Simulation summary

| Formula | System | Functional | Remark | Result |
|---|---|---|---|---|
| N-MoCl$_{4}$* on amorphous Si$_{3}$N$_{4}$ (4.3 NH$_{2}$ nm⁻², 4.3 NH nm⁻²) formed from MoCl$_{5}$ and N-H* by HCl elimination | reaction MoCl4* + H2 → MoHCl3* + HCl, 1.16 nm² cell, gas at 10 Pa | transition-state theory on HSE06-D3(BJ)//r²SCAN+rVV10 | not checked against measurements; its edge-sharing tetrahedra may be unusually reactive; one patch of a glass that a learned potential made; the adsorbed by-product has given its proton to another atom; the precursor's own reaction is doubtful; the slab has a lower form | log10 of the net rate per site in s⁻¹ at 150 °C, for this reaction in the absence of competing ones -9.6; log10 of the net rate per site in s⁻¹ at 250 °C, for this reaction in the absence of competing ones -7.3; log10 of the net rate per site in s⁻¹ at 350 °C, for this reaction in the absence of competing ones -5.8; log10 of the net rate per site in s⁻¹ at 450 °C, for this reaction in the absence of competing ones -4.7 |
| amorphous SiO$_{2}$ with 4.1 OH per 100 Å² of surface | reaction O-H* + HfCl4 → O-HfCl3* + HCl at a full inhibitor layer of (3-aminopropyl)triethoxysilane (bound by APTES + H* → SiC7H18NO2* + C2H6O; 1.4 per nm²), 1.45 nm² cell, gas at 10 Pa | transition-state theory on r²SCAN+rVV10 | not checked against measurements; from a constrained structure, not a true saddle; one patch of a glass that a learned potential made; the products lie above the transition state; the slab has a lower form; with estimated vibrations | log10 of the net rate per site in s⁻¹ at 150 °C, for this reaction in the absence of competing ones 4.2; log10 of the net rate per site in s⁻¹ at 250 °C, for this reaction in the absence of competing ones 4.1; log10 of the net rate per site in s⁻¹ at 350 °C, for this reaction in the absence of competing ones 4.1 |
| bare Ru(0001) | reaction HfCl4 → HfCl3* + Cl* at a full inhibitor layer of pentanenitrile (bound by BuCN → C5H8N* + ½ H2; 2.5 per nm²), less one molecule per cell,, 1.57 nm² cell, gas at 10 Pa | transition-state theory on optB88-vdW//r²SCAN+rVV10 | not checked against measurements; other bonds change too; the product can fall back, so it assumes a further step that takes 1 s; with estimated vibrations | log10 of the net rate per site in s⁻¹ at 150 °C, for this reaction in the absence of competing ones -3.2; log10 of the net rate per site in s⁻¹ at 250 °C, for this reaction in the absence of competing ones -2.5; log10 of the net rate per site in s⁻¹ at 350 °C, for this reaction in the absence of competing ones -2.0 |
| bare W(110) | reaction PhCOOH → C7H5O2* + H* (by O-H scission; PhCOOH = benzoic acid), 1.13 nm² cell, gas at 10 Pa | transition-state theory on optB88-vdW//r²SCAN+rVV10 | r2SCAN+rVV10 missed its lab check on sticking probabilities | log10 of the net rate per site in s⁻¹ at 150 °C, for this reaction in the absence of competing ones 4.4; log10 of the net rate per site in s⁻¹ at 250 °C, for this reaction in the absence of competing ones 4.3; log10 of the net rate per site in s⁻¹ at 350 °C, for this reaction in the absence of competing ones 4.3; log10 of the net rate per site in s⁻¹ at 450 °C, for this reaction in the absence of competing ones 4.2 |
| amorphous Al$_{2}$O$_{3}$ with 7.2 OH per 100 Å² of surface | reaction O-H* + MoO2Cl2 → O-MoO2Cl* + HCl at a full inhibitor layer of butyltrihydroxysilane (bound by Si(nBu)(OH)3 + OH* → SiC4H11O3* + H2O; 3.6 per nm²), 1.11 nm² cell, gas at 10 Pa | transition-state theory on HSE06-D3(BJ)//r²SCAN+rVV10 | not checked against measurements; from a constrained structure, not a true saddle; one patch of a glass that a learned potential made; the separated products may be too high; the slab has a lower form; with estimated vibrations | log10 of the net rate per site in s⁻¹ at 250 °C, for this reaction in the absence of competing ones -3.1; log10 of the net rate per site in s⁻¹ at 400 °C, for this reaction in the absence of competing ones -2.5; log10 of the net rate per site in s⁻¹ at 550 °C, for this reaction in the absence of competing ones -2.0 |
| amorphous HfO2 with 6.7 OH per nm² | reaction O-H* + HfCp(NMe2)3 → O-Hf(C5H5)(NMe2)2* + HNMe2 (HfCp(NMe2)3 = (cyclopentadienyl)tris(dimethylamido)hafnium) at a full inhibitor layer of methanethiol (bound by MeSH + OH* → CH3S* + H2O; 3.3 per nm²), 1.19 nm² cell, gas at 10 Pa | transition-state theory on rev-vdW-DF2//r²SCAN+rVV10 | not checked against measurements; a spectator ligand has slipped on or left its metal; one patch of a glass that a learned potential made; the top may be a constrained point on the way into the layer; with estimated vibrations | log10 of the net rate per site in s⁻¹ at 150 °C, for this reaction in the absence of competing ones -18.5; log10 of the net rate per site in s⁻¹ at 250 °C, for this reaction in the absence of competing ones -16.3; log10 of the net rate per site in s⁻¹ at 350 °C, for this reaction in the absence of competing ones -14.9 |